Computed values

At the PBEsol level, randomly distributed substitutional Cl on Si sites in TiSi$_{2}$ in Fddd, #70 (2.9 per 100 lattice sites, or 4% of the Si sites) shows a typical Cl–Cl nearest-neighbor distance of 4.85 Å, a typical nearest-neighbor distance from Cl to Ti of 2.47 Å, a typical nearest-neighbor distance from Cl to Si of 2.70 Å, a typical Ti–Ti nearest-neighbor distance of 3.16 Å, a typical nearest-neighbor distance from Ti to Si of 2.53 Å and a typical Si–Si nearest-neighbor distance of 2.50 Å. According to harmonic transition-state theory on RPBE//rev-vdW-DF2, the reaction HCOOH* → HCO* + OH* on Ir(111) precovered with 1.9 hfac per nm² (1.61 nm² cell, hfac: hexafluoroacetylacetonate) (remark: the layer rearranges into a higher form than its reference, and a lower one may exist) has a log10 k$_{b}$ (s⁻¹ per site, unit coverages) at 300 °C of 8.0. According to HSE06-D3(BJ)//r²SCAN+rVV10, the reaction AlCl3* + CO(g) → AlCl3(CO)* at a top Al atom (originally bonded to 3 O) on adsorbate-free amorphous Al$_{2}$O$_{3}$ (1.11 nm² cell) (remark: not checked against measurements; a state may be metastable; one patch of a glass that a learned potential made) has a reaction energy of the ligand's uptake of -0.15 eV. According to HSE06 at r²SCAN's lattice, N on C's site next to a vacancy of C in 3C-SiC in F-43m (3C polytype, charge -1, Cs symmetry, atom: the defect's N, with 3 Si as neighbours) has a largest wavenumber from the one-atom partial Hessian (rest of the lattice frozen) of 722 1/cm. According to HSE06, a lithium interstitial defect (Li$_\text{i}$) in zincblende AlSb (with the pure elements as reservoirs) (remark: a lower state may be missing; not checked against measurements) has a defect formation energy at mid-gap of -0.22 eV, a stable charge state q at midgap E$_{F}$ of 1 e and a formation energy at the VBM for charge state +1 of -1.10 eV. At the HSE06 level, a gold dopant on a hafnium site (AuHf) in HfZrO$_{4}$ in Pc, #7 (polar orthorhombic phase, Hf and Zr in alternate (001) planes, charge -2, spin 1/2, about C1 symmetry, nucleus: Hf with 7 O at 2.05 to 2.26 Å, 3.68 Å from the atom with the most spin) (remark: hardly checked against measurements for such a metal; the isotropic part lacks core polarization) shows a ¹⁷⁷Hf A-tensor eigenvalue of smallest magnitude of 0.92 MHz, an intermediate-magnitude principal value of the ¹⁷⁷Hf hyperfine tensor of 1.30 MHz and a ¹⁷⁷Hf principal hyperfine coupling constant (largest in magnitude) of 2.69 MHz. At the rev-vdW-DF2 on r²SCAN+rVV10 geometries level, the reaction Si-H + HBr → Si-Br + H2 of one molecule with one Si-H bond in hydrogenated amorphous silicon-carbon alloy (a-SiC:H) with 42 at.% H (model composition Si$_{40}$C$_{44}$H$_{60}$) (at one 1.48 Å bond picked as typical, with the attacked Si bonded to 1 H and 3 C, and the leaving H to 1 Si) (remark: not checked against measurements; the glass is a bond-switching model) shows an E(pre-reaction complex) − E(empty glass) − E(free molecule) of 0.60 eV. At the r²SCAN-D4/SMD//B3LYP-D4 level, HF-induced Si-Cl cleavage in Si(SiH$_{3}$)$_{3}$-Cl (halogen-etched Si cluster model, aqueous) (6 further explicit waters, etchant at 1 mol/L, associative path) (remark: this method missed its lab check; the change with temperature is unreliable; rough, as its top isn't a saddle) shows a base-10 logarithm of the per-bond Eyring rate in s⁻¹ at 80 °C and an etchant concentration of 1 mol L⁻¹ of 6.2.